Simulation summary

Crystal; Space group; System; Method; Remark; Result
hexagonal Mo1 Nb2 P5 Ta2; P-6m2; -2.25% uniaxial strain along [11-20], other dimensions held; DFT-PBEsol; -; "density of states within about 0.4 eV of the Fermi level 0.290 states/eV per atom; energy relative to the unstrained cell 8.316 meV/atom; uniaxial stress, positive in tension -7.606 GPa"
orthorhombic Co6 Ge5 Ta1; Cmmm; -; DFT-PBEsol; -; "density of states within about 0.4 eV of the Fermi level 0.857 states/eV per atom; spin polarisation near the Fermi level -14.92 %; largest spin moment on one atom 0.455 μB"
V3ZrS8; R-3m; -; mTASK; -; "density of states within about 0.4 eV of the Fermi level 0.365 states/eV per atom; spin polarisation near the Fermi level 89.11 %; largest spin moment on one atom 1.486 μB"
cubic Ga1 Nb4 S8; F-43m; at 2 GPa; DFT-PBEsol; -; density of states within about 0.4 eV of the Fermi level 0.478 states/eV per atom
orthorhombic Cu4 Ge4 Y3; Immm; +3% uniaxial strain along [001], other dimensions held; hybrid DFT (HSE06); doubtful: the average over energy may be far from the value at the Fermi level itself, and can even change the other way; density of states within about 0.4 eV of the Fermi level 0.174 states/eV per atom
monoclinic Al1 Ga2 Hf1 Zn3; C2/c; -; r2SCAN+SOC; -; density of states within about 0.4 eV of the Fermi level 0.260 states/eV per atom
hexagonal B6 Lu2 Mg1; P63/mmc; -; DFT-PBEsol; -; "density of states within about 0.4 eV of the Fermi level 0.277 states/eV per atom; shear modulus (Hill average) 156.5 GPa; Young's modulus (Hill average) 361.2 GPa; highest zone-centre vibration of the computed cell 700.4 cm⁻¹; energy relative to the P6/mmm order with 67% unlike pairs 20.66 meV/atom; Poisson's ratio (Hill average) 0.154"
monoclinic Nb1 Pt1 Se1 Sn2 Te7; Pm; -2.25% uniaxial strain along [001]; DFT (r2SCAN); -; density of states within about 0.4 eV of the Fermi level 0.491 states/eV per atom